DFT results

lanthanum gallium nitride (La3GaN) (Cmcm), (132) face / DFT (r2SCAN) (remark: perhaps lowered by a distortion) / surface energy σ: 0.77 J m⁻²